formula  symmetry  system  method  remark  calculated widest gap near the Fermi level [eV]  calculated gap between filled and empty levels [eV]
La2Zr2O7  Fd-3m  C substituting for O (next to 4 La), 1 in 28  DD-RSH-CAM  doubtful: the run may have ended in a false, metastable or unconverged electronic or spin state  2.159  0.000